monoclinic ZrO2, Nb-F pair (Nb_{Zr}–F_{i}), charge -2, spin 1, about C1 symmetry, nucleus: Nb with 7 O at 2.07 to 2.35 Å, part of the defect and with the most spin
functional: PBEsol on HSE06 geometries
remark: transition-metal guests' couplings missed their lab check; much of the isotropic part may be the PAW potential's error; the PAW potential put a test molecule's isotropic part far off; the orbital term is left out, and may be large
⁹³Nb isotropic hyperfine coupling constant: -115 MHz

rutile SnO2 (space group P42/mnm), Ga on Sn's site next to Nb on Sn's site, charge +1, spin 1/2, about Cs symmetry, nucleus: Nb with 6 O at 1.86 to 2.09 Å, part of the defect, 4.81 Å from the atom with the most spin
functional: r2SCAN on HSE06 geometries
remark: transition-metal guests' couplings missed their lab check; in a test radical the isotropic part was over 25% off the all-electron value
⁹³Nb isotropic hyperfine coupling constant: -0.75 MHz
dipolar ⁹³Nb hyperfine coupling T (A∥ = A_iso + 2T): 0.13 MHz

monoclinic HfO2 (space group P21/c, No. 14), Nb-Sr pair (Nb_{Hf}–Sr_{Hf}), charge 0, spin 1/2, about C1 symmetry, nucleus: Nb with 7 O at 1.83 to 2.27 Å, part of the defect, 3.87 Å from the atom with the most spin
functional: DD-PBE0 on HSE06 geometries
remark: transition-metal guests' couplings missed their lab check; this charge is never the stable one
⁹³Nb isotropic hyperfine coupling constant: -0.28 MHz
dipolar ⁹³Nb hyperfine coupling T (A∥ = A_iso + 2T): 0.23 MHz